Computed values

According to hybrid DFT (HSE06), a substitutional chlorine impurity at the selenium site in arsenic triselenide (As<sub>2</sub>Se<sub>3</sub>) [C2/m] (Wyckoff position 4i, 3-fold coordinated by As, average bond length 2.62 Å) has a distance from the Cl atom to its nearest neighbour, As (charge +1) of 2.36 Å, a displacement of the Cl atom from the lattice site (charge +1) of 0.18 Å, a distance from the Cl atom to its nearest neighbour, As (charge -1) of 2.32 Å and a displacement of the Cl atom from the lattice site (charge -1) of 0.54 Å.